Calculated properties

Ni<sub>4</sub>Y<sub>3</sub>Zn<sub>7</sub> [C2/m] by r²SCAN => nearest neighbours (Ni–Zn) 2.42 Å, nearest neighbours (Y–Ni) 2.79 Å
Cu<sub>2</sub>F<sub>3</sub> [C2/c] by r²SCAN => nearest neighbours (Cu–F) 1.95 Å
Au<sub>2</sub>CNV<sub>4</sub> [P-3m1] by r²SCAN => nearest neighbours (V–N) 1.99 Å, nearest neighbours (V–C) 2.00 Å, nearest neighbours (V–Au) 2.81 Å
Ir<sub>3</sub>NbY<sub>2</sub> [P6<sub>3</sub>/mmc] by r²SCAN => nearest neighbours (Nb–Ir) 2.66 Å, nearest neighbours (Y–Ir) 3.02 Å
Ag<sub>11</sub>Ca<sub>3</sub> [Immm] by r²SCAN => nearest neighbours (Ag–Ag) 2.73 Å, nearest neighbours (Ca–Ag) 3.17 Å
NiPdPtIn [F-43m] by r²SCAN => nearest neighbours (Ni–Pt) 2.70 Å, nearest neighbours (Pd–In) 2.70 Å
V5Ru6Ir [Immm] by r²SCAN => nearest neighbours (V–Ru) 2.47 Å, nearest neighbours (V–Ir) 2.65 Å
KNa2TiCl6 [P1] by r2SCAN+U+rVV10 => nearest neighbours (Ti–Cl) 2.43 Å, nearest neighbours (Na–Cl) 2.69 Å, nearest neighbours (K–Cl) 2.96 Å
NbO2F [Ima2] by r²SCAN => nearest neighbours (Nb–O) 1.82 Å, nearest neighbours (Nb–F) 2.11 Å
AsIrSb [P2<sub>1</sub>/c] by r²SCAN => nearest neighbours (Ir–As) 2.46 Å, nearest neighbours (Ir–Sb) 2.66 Å
K<sub>3</sub>Mg<sub>2</sub>PaSe<sub>6</sub> [C2/m] by r2SCAN+rVV10 => nearest neighbours (Mg–Se) 2.79 Å, nearest neighbours (Pa–Se) 2.79 Å, nearest neighbours (K–Se) 3.24 Å
C<sub>6</sub>H<sub>22</sub>CuN<sub>4</sub>O<sub>8</sub> [P-1] by r2SCAN+rVV10 => nearest neighbours (H–O) 0.98 Å, nearest neighbours (N–H) 1.02 Å, nearest neighbours (H–C) 1.09 Å, nearest neighbours (C–O) 1.25 Å, nearest neighbours (N–Cu) 2.01 Å